Compound & Symmetry & Case & Method & Remark & Result \\
\hline
tetragonal TlAuS$_2$(116) surface & I$\bar{4}$2d, no. 122 & - & r2SCAN+rVV10 & perhaps lowered by a distortion & γ$_{surf}$ 0.30 J m⁻² \\
cubic Ba$_2$AuP & Fm$\bar{3}$m, no. 225 & - & r2SCAN & - & computed min. direct gap 1.14 eV \\
orthorhombic CuSbTe$_2$ & Pnma, no. 62 & temperature: 300, bands: hse06, carriers: holes, doping: 19 & strained cells' levels (r2SCAN, without spin-orbit coupling) & - & deformation potential E$_{def}$ of the valence band 1.3 eV \\
tetragonal Li$_2$HfPt$_2$Au(001) surface & P4/mmm, no. 123 & - & r2SCAN & - & work function 4.00 eV \\